First-principles data

crystal  symmetry  case  functional  remark  result
anatase titania  -  defect pair of an oxygen-site vacancy and the hydrogen interstitial, charge +1  r2SCAN  such values missed their lab check, which had only other elements; the H fills the vacancy  initial-state contribution to the Ti 2p XPS binding-energy shift from the pristine crystal, averaged over 2 atoms 2.0 Å from the defect centre -0.10 eV; initial-state ΔBE(Ti 2p) vs. defect-free crystal (single atom at r = 2.1 Å from defect center) 0.00 eV; initial-state contribution to the Ti 2p XPS binding-energy shift from the pristine crystal, averaged over 2 atoms 4.3 Å from the defect centre 0.20 eV
tetragonal STO  I4/mcm  defect pair of a strontium-site vacancy and the hydrogen interstitial, charge -1  r2SCAN  such values missed their lab check, which had only other elements  initial-state contribution to the Ti 2p XPS binding-energy shift from the pristine crystal, averaged over 2 atoms 3.0 Å from the defect centre -0.05 eV; initial-state ΔBE(Sr 3d) vs. defect-free crystal (single atom at r = 3.5 Å from defect center) 0.03 eV; initial-state ΔBE(Sr 3d) vs. defect-free crystal (single atom at r = 4.4 Å from defect center) 0.09 eV